Computed values

At the harmonic transition-state theory on rev-vdW-DF2 level, the splitting of an adsorbed N₂ molecule into 2 N adatoms on Ru(10-15) (remark: this method missed its lab check on barriers) shows a log10(kf/s⁻¹) at 200 °C of 7.3, a log10(kf/s⁻¹) at 300 °C of 8.3, a log10(kf/s⁻¹) at 400 °C of 9.0, a log₁₀(k_−1/s⁻¹), reverse step, per site with θ = 1 for each reacting adsorbate, T = 300 °C of -2.5 and a log10 of the reaction probability per gas-surface collision at 300 °C of -0.1. At the harmonic transition-state theory on optB88-vdW//rev-vdW-DF2 level, the elementary step cyclo[CH(O)CHCHCHCH]* → cyclo[CCH(O)CHCHCH]* + H* on the Rh(211) surface (remark: the same calculation in rev-vdW-DF2 missed its lab check on barriers) shows a log10(kf/s⁻¹) at 200 °C of 6.1, a log10(kf/s⁻¹) at 300 °C of 7.3, a log10(kf/s⁻¹) at 400 °C of 8.2 and a log₁₀(k_−1/s⁻¹), reverse step, per site with θ = 1 for each reacting adsorbate, T = 300 °C of 7.5. At the harmonic transition-state theory on rev-vdW-DF2 level, the MoO₂(CH₃)Cl* fragmentation step giving MoO₂Cl* + CH₃* on an Mo(110) slab (remark: this method missed its lab check on barriers; the barrier may be too low, as DFT didn't follow the whole path) shows a log10(kf/s⁻¹) at 200 °C of 9.9, a log10(kf/s⁻¹) at 300 °C of 10.4, a log10(kf/s⁻¹) at 400 °C of 10.8 and a log₁₀(k_−1/s⁻¹), reverse step, per site with θ = 1 for each reacting adsorbate, T = 300 °C of 6.6.